DFT results

| compound | space group | functional | remark | result |
|---|---|---|---|---|
| Ge2Si5Sn7 | No. 160 | PET-OMAD-S (machine-learned potential) | - | second-order elastic constant C44 21.22 GPa; ν_VRH 0.302; calculated Vickers hardness (empirical relation) 3.755 GPa; longitudinal wave velocity of the polycrystalline aggregate 4.247 km/s; polycrystalline shear wave velocity 2.263 km/s; Debye temperature from elastic constants 250.0 K |
| TiWMoSe6 | P3m1 | r²SCAN+rVV10 | - | second-order elastic constant C44 12.76 GPa; ν_VRH 0.238 |
| B4GaNP4 | No. 160 | MACE-MPA-0 (machine-learned potential) | - | second-order elastic constant C44 54.64 GPa; ν_VRH 0.352; calculated Vickers hardness (empirical relation) 7.672 GPa; longitudinal wave velocity of the polycrystalline aggregate 7.891 km/s; polycrystalline shear wave velocity 3.767 km/s; Debye temperature from elastic constants 556.6 K |
| Co4Pt3 | I4/mmm | MACE-MPA-0 (machine-learned potential) | doubtful: the cell is unstable against strain in DFT | second-order elastic constant C44 121.2 GPa; ν_VRH 0.308; longitudinal wave velocity of the polycrystalline aggregate 5.084 km/s; polycrystalline shear wave velocity 2.676 km/s; Debye temperature from elastic constants 376.9 K |